a free-standing (110) film of 6 cation layers cut from tetragonal (P42/nmc) Hf0.5Zr0.5O2 (indexed on a 3.6 × 3.6 × 5.2 Å cell, Hf and Zr in alternate planes, at +3% biaxial strain, bare, held to its symmetry) was studied in HSE06 on r2SCAN+rVV10 geometries (remark: not checked against measurements), where its parent-crystal energy at the film's strain, referenced to the bulk monoclinic P21/c phase at zero strain equals 198.1 meV per cation.
The reaction HF(g) → HF(surface, split or whole) on rearranged form of amorphous SiO2 with F, after adsorbing 5.5 HF per nm² (1.45 nm² cell) was studied in RPA@PBEsol//r2SCAN+rVV10 (remark: not checked against measurements; a rebuilt layer, which a real surface needn't reach; one patch of a glass that a learned potential made), where its avg. reaction energy, zero to current coverage equals -0.64 eV.
t-ZrO$_2$ (space group P42/nmc) with uncompensated vacancies on 3.12% of the O sublattice (lattice-matched to the (111) plane of the polar phase at 0% biaxial strain, in its own lowest-energy orientation, Zr$_{32}$O$_{62}$ supercell) was studied in r2SCAN+rVV10, where its effective coordination number (ECN) of Zr equals 6.5, its average length of bonds to Zr equals 2.154 angstrom, its effective coordination number (ECN) of O equals 3.3 and its average length of bonds to O equals 2.154 angstrom.
Within r2SCAN with HSE06 band edges, a Cu interstitial (Cu$_\text{i}$) in B-Nb$_2$O$_5$ (atoms exchanged with reservoirs of the pure elements) (remark: a lower state may be missing; not checked against measurements) is found to have a formation energy for E$_F$ in the middle of the band gap of -0.50 eV and an energetically most favorable charge state, Fermi level halfway between VBM and CBM of 2 e.
The reaction Si-H* + Si2H6 → Si-SiH3* + SiH4 on (110)-oriented silicon terminated with one hydrogen per topmost surface atom (cell footprint 1.25 nm², gas pressure set to 10 Pa) was studied in transition-state theory on rev-vdW-DF2//r2SCAN+rVV10 (remark: not checked against measurements), where its E$_a$ for desorption of the gaseous product (Arrhenius, 250 °C) equals 0.06 eV and its decadic logarithm of the rate constant for release of the gaseous product from the surface in s⁻¹ at 250 °C equals 12.7.
Within CCSD(T)//ωB97X-D3(BJ), gaseous SiMe3(NCO) (name: (isocyanato)trimethylsilane) (remark: not checked against measurements; the ion is at best metastable; a dipole-bound anion wouldn't show in this basis) is found to have an EA (adiabatic) of -0.59 eV.
Within optB88-vdW//rev-vdW-DF2, ruthenium deposition via RuO$_4$(g) + 4 SiH$_4$(g) → Ru(s) + 4 SiH$_3$OH(g) (remark: this method missed its lab check, putting depositions too far uphill) is found to have a ZPE-uncorrected reaction energy (electronic energies only) of -8.83 eV, a ΔG at 200 °C with each gas at 1 bar of -8.17 eV, a ΔG at 300 °C with each gas at 1 bar of -8.13 eV and a ΔG at 400 °C with each gas at 1 bar of -8.10 eV.
Within r2SCAN + T-matrix and Boltzmann transport, an As dopant on a P site (As$_\text{P}$) in zinc blende AlP (charge state 0, 1×10²⁰ defects per cm³) (remark: this method missed its lab check) is found to have a reduction in lattice thermal conductivity at 300 K of 41 % and a Δ(1/κ) at 300 K of 6.5 m K/kW.
Within ωB97X-D3(BJ), gaseous Sn(OAc)2⁺ (doublet, cation of: bis(acetato)tin) is found to have a ZPE of 2.811 eV.
Within r2SCAN-D4//ωB97X-D3(BJ), the gas-phase dissociative ionization e⁻ + Mg(OH)2 → Mg(OH) + OH⁺ + 2 e⁻ (remark: not checked against measurements) is found to have a thermodynamic threshold (T = 0 K) of 17.46 eV.
Within detailed balance with unit sticking on optB88-vdW//rev-vdW-DF2, Mo(N(CH3)2)4 adsorbed on Mo(110) (remark: the same calculation in rev-vdW-DF2 missed its lab check on binding energies; some starts fell apart, so it may be short-lived) is found to have a log10 k$_{des}$ (s⁻¹) at 200 °C of -20.1, a log10 k$_{des}$ (s⁻¹) at 300 °C of -12.8 and a log10 k$_{des}$ (s⁻¹) at 400 °C of -7.7.
The reaction SiMe3(NMe2) → C5H14NSi* + H* (by C-H scission; SiMe3(NMe2) = (dimethylamino)trimethylsilane) on clean tungsten (110) surface (cell footprint 1.13 nm², gas pressure set to 10 Pa) was studied in transition-state theory on optB88-vdW//r2SCAN+rVV10 (remark: r2SCAN+rVV10 missed its lab check on sticking probabilities), where its Arrhenius activation energy for reaction from the adsorbed state (250 °C) equals 0.32 eV, its log10[k(250 °C)/s⁻¹] for the adsorbed precursor state reacting equals 8.9, its log10 k$_r$ (reverse reaction, k$_r$ in s⁻¹) at 250 °C equals 0.7 and its log10 of the reaction probability per impingement at T = 250 °C equals -0.2.
one carbon atom introduced into the amorphous Ru$_{50}$Ta$_{50}$ structure (in one cell, at the highest saddle of the easiest endless path, with nearby atoms Ta 2.07, Ta 2.12, Ta 2.17, Ta 2.19, Ru 2.20 Å away, without zero-point energy) was studied in RPBE on rescaled r2SCAN geometries (remark: not checked against measurements; for H in metallic glasses such barriers are mostly above the measured ones; a learned potential made the glass), where its activation energy of permeation (per atom, from diamond) equals 0.74 eV and its diffusion barrier equals 1.48 eV.
Within r2SCAN+rVV10, Mo(CO)6 adsorbed on a full inhibitor layer of trichloro(propyl)silane (bound by Si(nPr)Cl3 + H* → SiC3H7Cl2* + HCl; 2.7 per nm²), less one molecule per cell, on amorphous Al2O3 with 7.2 OH per nm² (1.11 nm² cell) (remark: not checked against measurements; one patch of a glass that a learned potential made; the slab has a lower form) is found to have an adsorption energy of the intact molecule, negative when bound of -0.82 eV.
polar orthorhombic (Pca21) Hf0.5Zr0.5O2 with Ti on 6.25% of the cation sites ((001) film at 0% biaxial strain, one quasi-random Hf15Zr15Ti2O64 cell, single domain, axis 1 the long one and 3 along the polarization as counted from fluorite) was studied in r2SCAN+rVV10 (remark: not checked against measurements), where its second-order elastic constant C11 equals 347 GPa, its second-order elastic constant C22 equals 390 GPa, its second-order elastic constant C33 equals 381 GPa, its second-order elastic constant C23 equals 120 GPa, its second-order elastic constant C13 equals 91 GPa and its second-order elastic constant C12 equals 127 GPa.
Within GGA-PBEsol, randomly placed interstitial H atoms in CoSi2 in Fm-3m (12.1 per 100 lattice sites) (remark: not fully relaxed) is found to have a shortest H–H distance of 1.99 angstrom, a closest H···Co contact of 1.47 angstrom, a closest H···Si contact of 1.69 angstrom, a shortest Co–Co distance of 3.55 angstrom, a closest Co···Si contact of 2.20 angstrom and a shortest Si–Si distance of 2.50 angstrom.
the elementary step CH$_3$N(CH$_2$)CH$_2$CN(CH)CH$_3$* → CH$_3$N(CH)CH$_2$CN(CH)CH$_3$* + H* at the Al/Co-terminated (110) surface of CoAl was studied in r2SCAN+rVV10//rev-vdW-DF2 (remark: the same calculation in rev-vdW-DF2 missed its lab check; the slab's lower magnetic state isn't used), where its activation barrier relative to the adsorbed reactant equals 0.48 eV.
the gas-phase dissociation IrCp(PH3) → IrCp + PH3 was studied in r2SCAN-D4//ωB97X-D3(BJ) (remark: not checked against measurements), where its dissociation energy at 0 K equals 2.52 eV.
Substitutional Ta (Rh site) at the 1/2⟨110⟩ dislocation of edge character in Rh in Fm$\bar{3}$m, No. 225 (b = 1/2⟨110⟩, line direction ⟨112⟩, slip plane (111), defect spacing of 9.3 Å along the line) was studied in GGA-PBEsol (remark: the same calculation in r2SCAN missed its lab check in other metals), where its defect–dislocation binding energy, positive for attraction equals 0.48 eV.
Within HISS, a Rh dopant on a Ga site (Rh$_\text{Ga}$) in InGaZnO$_4$ in P2/m, No. 10 (cation-ordered structure, total magnetic moment 1 μB for q = +1 and 2 μB for q = 0) (remark: such values missed their lab check) is found to have a reorganisation energy λ for q = +1, starting at the q = 0 equilibrium geometry of 1.26 eV, a HR factor, q = +1, starting at the q = 0 geometry of 33, an effective vibrational quantum ħΩ at charge +1 along the generalized coordinate Q between charge states +1 and 0 of 35 meV, a reorganisation energy λ for q = 0, starting at the q = +1 equilibrium geometry of 1.39 eV, a HR factor, q = 0, starting at the q = +1 geometry of 37 and an effective vibrational quantum ħΩ at charge 0 along the generalized coordinate Q between charge states +1 and 0 of 34 meV.
wurtzite Al0.75Sc0.25N with Zn on 18.8% of the cation sites and compensating vacancies on 6.25% of the N sites (stress-free, one quasi-random Al27Sc12Zn9N45 cell) was studied in r2SCAN+rVV10, where its average Born dynamical charge of Al transverse to the c axis equals 2.58 e, its mean Z*$_{33}$ of Al (3 ∥ c) equals 2.61 e, its average Born dynamical charge of Zn transverse to the c axis equals 1.60 e, its mean Z*$_{33}$ of Zn (3 ∥ c) equals 1.92 e, its average Born dynamical charge of Sc transverse to the c axis equals 2.99 e and its mean Z*$_{33}$ of Sc (3 ∥ c) equals 3.35 e.
the reaction Ir(EtCp)(CO)2(g) + 1/4 O2(g) → Ir(s) + cyclo[C(CHCH3)CHCHCHCH](g) + 2 CO(g) + 1/2 H2O(g) was studied in ωB97M(2) with measured sublimation enthalpies (remark: the same calculation in ωB97M-V missed its lab check), where its reaction enthalpy at 298 K equals 1.52 eV.
Within ωB97X-D3(BJ), gaseous Ir(dmae)⁺ (doublet, cation of: (2-dimethylaminoethoxo)iridium) is found to have a distance between Ir and O of 1.832 angstrom, a distance between Ir and N of 2.017 angstrom and an angle between the Ir–N and Ir–O bonds of 88 deg.
the gas-phase dissociative ionization e⁻ + (CH2SiH2)3 → C3H11Si3 (SMILES [CH]1[SiH2]C[SiH2]C[SiH2]1) + H⁺ + 2 e⁻ (parent molecule: 1,3,5-trisilacyclohexane) was studied in ωB97M-V//ωB97X-D3(BJ) (remark: not checked against measurements), where its thermodynamic threshold (T = 0 K) equals 17.66 eV.